Formula & Case & Method & Remark & Result \\
\hline
Zn adatom on the Rh(111) surface with an initial Zn areal density of 15.9 nm⁻² & slab area 1.01 × 10⁻¹⁴ cm² per cell & RPBE//rev-vdW-DF2 & the same calculation in rev-vdW-DF2 missed its lab check on clean surfaces & adsorption energy (negative if bound) -0.05 eV; change in adsorption energy from the clean surface (positive if weaker) 1.16 eV \\
Ir(CH₂CHCH₂)₃ adsorbed on NH-precovered Ir(111) with 3.7 NH per nm² & slab area 1.61 × 10⁻¹⁴ cm² per cell & rev-vdW-DF2 & this method missed its lab check on clean surfaces; the layer rearranges into a lower form than its reference; the search may have missed a lower arrangement of the layer & adsorption energy (negative if bound) -0.75 eV \\
RuCl₄(ads) on B-precovered Ru(0001) with an B areal density of 23.6 × 10^14 cm⁻² & slab area 1.02 × 10⁻¹⁴ cm² per cell & optB88-vdW//rev-vdW-DF2 & the same calculation in rev-vdW-DF2 missed its lab check on clean surfaces; the surface itself rearranges; a bond is so stretched that an adsorbate may be little more than its pieces; an adsorbed state may be short-lived; the layer has a lower arrangement that the search missed; the search may have missed a lower arrangement of the layer & adsorption energy (negative if bound) -4.44 eV \\